Simulation summary

When the chromium arsenide CrAs2 (space group #187) is calculated with PBEsol (remark: without LO-TO splitting), the highest zone-center phonon is 350 cm⁻¹.
When InGeS3 (space group #162) is calculated with mTASK, the hole mass (harmonic mean over directions) is 0.493 m_e.
When the Cu-Sn-Rh compound Cu9Sn2Rh (space group #71) is calculated with r2SCAN, the density of states within about 0.4 eV of the Fermi level is 0.412 states/eV per atom, the highest zone-centre vibration of the computed cell is 223.5 cm⁻¹ and the energy of mixing from Cu3Sn and Cu3Rh in the I4/mmm structure is -11.94 meV/atom.
When Cs3Rb3H3Br2Cl (space group #8) is calculated with HSE06, the calculated band gap is 4.1 eV.
We ran PET-OMat-S (machine-learned potential) on YZrPt4Al2 (space group P-6m2) and found that its formation energy is -1.2 eV per atom.
When the potassium zinc oxide K2ZnO2 (space group #139) is calculated with HSE06, the density is 2.822 g/cm³, the mean distance to the nearest neighbour is 2.124 Å, the lattice constant a is 3.936 Å, the lattice constant c is 13.34 Å and the mean distance from the K site to its 5 nearest neighbours is 2.795 Å. In the lab, K2ZnO2 (Ibam) shows a density of 3.45 g/cm³ (single crystal, X-ray density).
When the gold copper silicide Au4CuSi (space group #123) is calculated with PET-OMat-S (machine-learned potential), the bulk modulus is 105 GPa.
When WGe5C6 (space group #21) (using the WSi5C6 cell parameters) is calculated with PBEsol (remark: without LO-TO splitting), the highest zone-center phonon is 860 cm⁻¹.
We ran MS-B86bl on the Ti-Fe-Al compound Ti3FeAl4 (space group #123) and found that its density of states within about 0.2 eV of the Fermi level is 0.792 states/eV per atom.
We ran SevenNet-l3i5+D3(BJ) (machine-learned potential) on InSeI (space group #12) (remark: doubtful: it relaxed to a cell whose proportions differ from the given one's by over 8%; without LO-TO splitting) and found that its highest zone-center phonon is 208 cm⁻¹.
When Ca2CdTeO6 (space group R3) is calculated with r²SCAN+D3(BJ) (remark: doubtful: it includes the strain energy of another functional's geometry), the formation energy is -2.2 eV per atom.
We ran r2SCAN on wurtzite ZnTe (space group P63mc) (+3% biaxial strain in the (11-20) plane) and found that its energy relative to the unstrained cell is 15.13 meV/atom and its mean in-plane stress, positive in tension is 2.756 GPa.
We ran PET-OMat-S (machine-learned potential) on the Ta-Mo-Co-Pt compound TaMoCoPt (space group #47) and found that its volume is 15 Å³ per atom.
We ran PBEsol on AgGa4AlSe8 (space group P-42m) and found that its electron effective mass is 0.13 electron masses.
We ran HISS on Si6GeCSn4 (space group C2) (+1.2% biaxial strain in the (001) plane) (remark: doubtful) and found that its calculated smallest direct gap is 0.419 eV.
When MgCdSnS3 (space group P3m1) is calculated with GLLB-SC, the hole mass (harmonic mean over directions) is 0.620 m_e.
When MgCu2SiS2Se2 (space group #42) is calculated with r2SCAN, the lowest optical phonon at the zone centre (negative if imaginary) is 67.41 cm⁻¹, the mean electronic relative permittivity is 6.589 and the long-wavelength refractive index (mean over directions) is 2.567.
We ran rVV10 on IrSF (space group #156) and found that its formation energy is -0.9 eV per atom.
We ran HSE06 on Ge2ZrTiO8 (space group #44) (using the Hf2ZrTiO8 cell parameters) and found that its calculated band gap is 2.7 eV.
We ran LDA on the tin lead silicide Sn2PbSi (space group #122) and found that its volume is 30 Å³ per atom.
When the copper oxide Cu2O (space group #224) (under 4 GPa pressure) is calculated with r2SCAN, the lowest optical phonon at the zone centre (negative if imaginary) is 68.87 cm⁻¹.
We ran r2SCAN on SrAgSi (space group P63/mmc) and found that its lowest optical phonon at the zone centre (negative if imaginary) is 67.28 cm⁻¹, its resistivity from phonons at 300 K (in the basal plane) is 20.68 μΩ cm, its resistivity from phonons at 300 K (along c) is 384.6 μΩ cm, its electron-phonon coupling constant λ is 0.500 and its electrons' mean free path at 300 K is 5.755 nm.
We ran HSE06 on the Rh-Cu-Al compound RhCuAl (space group #164) and found that its density of states within about 0.2 eV of the Fermi level is 0.417 states/eV per atom.
We ran AM05 on the Zr-Ni-Zn-Al compound Zr2Ni4ZnAl (space group #164) and found that its calculated band gap is 0.0 eV.